Simulation summary

monoclinic Br₅Ca₄Sb (#12), +1.5% [010] uniaxial strain
functional: DFT (r2SCAN)
directional harmonic mean hole mass ⟨1/m_h*⟩⁻¹: 0.613 m_e
strain energy: 0.963 meV per atom
uniaxial tensile stress (negative in compression): 0.612 GPa

trigonal Mg₆SSeTe₄ (#156), [0001]–[11-20] shear strain: +3.38%
functional: PBEsol+D3
directional harmonic mean hole mass ⟨1/m_h*⟩⁻¹: 0.547 m_e

tetragonal phosphonium bromide (PH₄Br) (#129)
functional: GLLB-SC
directional harmonic mean hole mass ⟨1/m_h*⟩⁻¹: 2.652 m_e

rhombohedral GaInMgO₄ (#160), -1.6% (0001) biaxial strain
functional: revTPSS
remark: doubtful
directional harmonic mean hole mass ⟨1/m_h*⟩⁻¹: 2.635 m_e

rhombohedral S₆SnTiZr (#148), ordered, space group R-3, 100% unlike pairs
functional: DFT-LDA
directional harmonic mean hole mass ⟨1/m_h*⟩⁻¹: 0.753 m_e

phenacite-type trigermanium tetranitride, +2% (11-20) biaxial strain
functional: DFT (PBEsol)
directional harmonic mean hole mass ⟨1/m_h*⟩⁻¹: 1.539 m_e
strain energy: 10.01 meV per atom
average in-plane stress (σ_xx + σ_yy)/2 (tensile > 0): 6.498 GPa

COS (R3m)
functional: rev-vdW-DF2
directional harmonic mean hole mass ⟨1/m_h*⟩⁻¹: 3.679 m_e

tetragonal O₆PtSiSr₂ (#87)
functional: WC
remark: doubtful
directional harmonic mean hole mass ⟨1/m_h*⟩⁻¹: 1.522 m_e

orthorhombic AuCs₃Ge₄ (#59)
functional: DFT (r2SCAN)
remark: doubtful
directional harmonic mean hole mass ⟨1/m_h*⟩⁻¹: 0.480 m_e

triclinic As₇BiO₁₂ (#1)
functional: optPBE-vdW
remark: doubtful
directional harmonic mean hole mass ⟨1/m_h*⟩⁻¹: 2.396 m_e

rhombohedral AsPPb₂Rb₂ (#160), constrained to the Cs₂Pb₂AsP lattice
functional: DFT (r2SCAN)
directional harmonic mean hole mass ⟨1/m_h*⟩⁻¹: 0.494 m_e

ZrTiO4 (P2/c), -3% biaxial strain in the (010) plane, other dimensions held
functional: DFT (r2SCAN)
directional harmonic mean hole mass ⟨1/m_h*⟩⁻¹: 1.643 m_e
strain energy: 39.41 meV per atom
average in-plane stress (σ_xx + σ_yy)/2 (tensile > 0): -20.47 GPa